{"formula": "magnesium scandium tungsten oxide (MgScWO4)", "sg": "Imma", "xc": "DFT-PBEsol", "electronic density of states near the Fermi level (within about 0.4 eV) [states/eV per atom]": 0.310, "GH [GPa]": 54.77, "isotropic Young's modulus in the Voigt–Reuss–Hill (VRH) scheme [GPa]": 149.7, "frequency of the highest optical mode at Γ in the computed cell [cm-1]": 676.5, "ν (Hill average)": 0.367, "isotropic aggregate VP [km/s]": 6.246}
{"formula": "CaYIr2Rh2 intermetallic", "sg": "Imm2", "xc": "r2SCAN+SOC", "electronic density of states near the Fermi level (within about 0.4 eV) [states/eV per atom]": 0.738, "mixing enthalpy with respect to F-43m CaYIr4 and F-43m CaYRh4 [meV atom⁻¹]": -12.09}
{"formula": "tin tungsten sulfide (SnWS4)", "sg": "P1", "xc": "BEEF-vdW", "remark": "doubtful: it relaxed to a cell whose proportions differ from the given one's by over 8%", "electronic density of states near the Fermi level (within about 0.4 eV) [states/eV per atom]": 0.393}
{"formula": "A15 PtTa3", "xc": "DFT (LDA)", "remark": "doubtful: the average over energy may be far from the value at the Fermi level itself, and can even change the other way", "electronic density of states near the Fermi level (within about 0.4 eV) [states/eV per atom]": 0.988}
{"formula": "Au3Zn2 intermetallic", "sg": "C2/m", "xc": "DFT (LDA)", "electronic density of states near the Fermi level (within about 0.4 eV) [states/eV per atom]": 0.247}
{"formula": "chromium iron scandium nitride (CrFe2ScN)", "sg": "P4/mmm", "case": "with the lattice vectors of MoFe2ScN", "xc": "r2SCAN+SOC", "electronic density of states near the Fermi level (within about 0.4 eV) [states/eV per atom]": 0.626, "maximum local spin moment [Bohr magnetons]": 2.825, "maximum absolute local orbital moment [Bohr magnetons]": 0.040}
{"formula": "MnRu2Al intermetallic", "sg": "R-3m", "xc": "hybrid DFT (HSE06)", "electronic density of states near the Fermi level (within about 0.4 eV) [states/eV per atom]": 0.485, "maximum local spin moment [Bohr magnetons]": 3.648}
{"formula": "LaAgPt2Zn2 intermetallic", "sg": "Cccm", "xc": "r2SCAN+SOC", "remark": "doubtful", "electronic density of states near the Fermi level (within about 0.4 eV) [states/eV per atom]": 0.422}
{"formula": "Ba2SrCa intermetallic", "sg": "Imm2", "xc": "DFT (LDA)", "electronic density of states near the Fermi level (within about 0.4 eV) [states/eV per atom]": 1.419}
{"formula": "Ti6HfNb2In3 intermetallic", "sg": "Cmmm", "case": "+1.2% (001) biaxial strain", "xc": "hybrid DFT (HSE06)", "electronic density of states near the Fermi level (within about 0.4 eV) [states/eV per atom]": 0.756, "E(ε) − E(0) [meV atom⁻¹]": 2.834, "average in-plane stress (tensile positive) [GPa]": 1.941}
{"formula": "vanadium tungsten niobium silicide (VW2NbSi8)", "sg": "P4/mmm", "xc": "BEEF-vdW", "electronic density of states near the Fermi level (within about 0.4 eV) [states/eV per atom]": 0.278}
{"formula": "Ga3Al3N2Sb4", "sg": "P3m1", "xc": "DFT-PBEsol", "electronic density of states near the Fermi level (within about 0.4 eV) [states/eV per atom]": 0.247}